1. Fe5 Pb1 (P2/m, No. 10): SOGGA net magnetic moment 1.9 μB/atom
2. Bi1 Rh1 S2 (R3̄m, No. 166), neutral S on the Rh site, 28-atom cell, from the pure elements: SevenNet-l3i5 (machine-learned potential) formation energy 2.5 eV
3. Mn8 Ta3 Ti1 (P3m1, No. 156), Ta-site vanadium (next to 12 Mn, 3 Ta and 1 Ti), 1 in 9: DFT-PBEsol density of states within about 0.4 eV of the Fermi level 1.403 states/eV per atom, largest spin moment on one atom 0.000 μB, spin polarisation near the Fermi level 0.12 %
4. La2LuScO6 (P3m1), (11-20) surface, 3.7 Å film: DFT-HSE06 theoretical smallest direct gap 3.806 eV
5. Ir4 Mn1 Si3 Y2 (P4̄m2, No. 115), Y-site La, 1 in 8: DFT-PBEsol (remark: not the ground state) density of states within about 0.4 eV of the Fermi level 0.603 states/eV per atom, spin polarisation near the Fermi level -9.88 %, net spin moment of the cell 6.249 μB, largest spin moment on one atom 1.739 μB
6. Cu1 Ni2 Ru1 (R3m, No. 160), (112̄0) slab, 3.8 Å film: BLYP (remark: doubtful: it includes the strain energy of another functional's geometry) surface energy 1.8 J/m2
7. ScPdAuZn (F-43m), neutral Pd-on-Zn antisite, 32-atom cell: DFT-PBEsol density of states within about 0.4 eV of the Fermi level 0.483 states/eV per atom
8. Cu2 Mg1 Pd3, (101̄0)-oriented film, about 7 Å thick ({211} on the underlying cubic axes), with Au for the outermost Cu: DFT-PBEsol work function 5.0 eV
9. In1 La12 Sn3 (P4/mmm, No. 123), Sn-site Al (site 1 of 2), 1 in 6: DFT-r2SCAN density of states within about 0.4 eV of the Fermi level 1.149 states/eV per atom
10. MgZnSe2 (Cm), neutral Mg vacancy (site 2 of 2), under +0.8% of biaxial strain in the (10-10) plane ({211} on the underlying cubic axes), 32-atom cell, from the pure elements: PET-OMat-S (machine-learned potential) formation energy 4.4 eV
11. Cl4 Mn1 (C2/c, No. 15), neutral native Cl interstitial, 30-atom cell: DD-RSH-CAM theoretical widest gap near the Fermi level 1.834 eV, theoretical gap between filled and empty levels 1.834 eV, net spin moment of the cell 19 μB, largest spin moment on one atom 3.964 μB
12. Cd3 Hg2 Te5 (Cm, No. 8), neutral Cd vacancy (site 2 of 3), 30-atom cell: DFT-r2SCAN theoretical widest gap near the Fermi level 0.638 eV, theoretical gap between filled and empty levels 0.000 eV